Task: estimate the DFT (r2SCAN) result for Ag substituting for Cu at the (211) twin boundary in θ-CuAl2 (most stable site, one solute atom per 0.74 nm²).
Answer: smallest Ag-Cu spacing around the Ag solute 2.46 Å, smallest Ag-Al spacing around the Ag solute 2.62 Å, net Bader charge of the Ag solute -1.51 e and V_Vor(Ag solute) 14.0 Å³